DFT results

## InGa3Al2N6 [Cm], +3% biaxial strain in the (010) plane, other dimensions held
PET-OMat-S (machine-learned potential) results
strain energy per atom: 25.46 meV per atom
average of the two in-plane principal stresses (tension taken as positive): 10.66 GPa

## CdCsO₆P₃ [R3, no. 146]
DFT (PBEsol) results
remark: without LO-TO splitting
highest Γ-point phonon frequency: 1066 cm^-1

## 3R-gallium monoselenide
DFT-LDA results
ΔH_f: -0.55 eV/atom
observed: GaSe (phase not stated): formation enthalpy -0.82391 eV/atom (298 K)

## Ni4P3S5 [R3]
r2SCAN meta-GGA results
DOS within ~0.4 eV of E_F: 0.539 states/eV per atom

## orthorhombic tungsten diphosphide, +2% uniaxial strain along [010], other dimensions held
DFT (PBE) results
DOS within ~0.2 eV of E_F: 0.191 states/eV per atom
strain energy per atom: 7.470 meV per atom
uniaxial stress (+ tensile, − compressive): 7.898 GPa

## NbSSe [P6₃mc, no. 186], on the lattice of MoSSe
PBE+D3(BJ) results
computed band gap: 0.00 eV

## ordered AlAs₀.₅Sb₀.₅ [Pmn2₁, no. 31]
DFT-LDA results
B_0: 64 GPa

## BiCd₂ [P6̄m2, no. 187]
r2SCAN meta-GGA results
remark: doubtful: it includes the strain energy of another functional's geometry
E − E(P6/mmm): 2.91 meV per atom